Calculated properties

Within r²SCAN+rVV10, a top Ga atom (originally bonded to 3 O) carrying 2 SCH3 (the surface has 2 H on its O atoms) on clean β-Ga₂O₃(010) (surface area of 1.37 nm² per cell) (remark: a state may be metastable; the surface is metastable, as it has a lower form) is found to have a Bader partial charge on the gallium atom of 1.66 e, a combined Bader charge of the ligands of -0.78 e, an outward shift of the Ga atom of 0.43 angstrom, a shortest bond length between the Ga atom and the surface of 1.84 angstrom and a no. of Ga-surface bonds left of 2.

Within r²SCAN+rVV10, a top Ga atom (originally bonded to 3 N and 3 F) carrying 1 NMe2 (the surface has 1 F fewer) on GaN(0001), with three F for every four top Ga atoms (1.40 nm² cell) (remark: the polar slab has an unscreened field) is found to have a Bader partial charge on the gallium atom of 1.68 e, a combined Bader charge of the ligands of -0.37 e, an outward shift of the Ga atom of 0.01 angstrom, a shortest bond length between the Ga atom and the surface of 1.97 angstrom and a no. of Ga-surface bonds left of 3.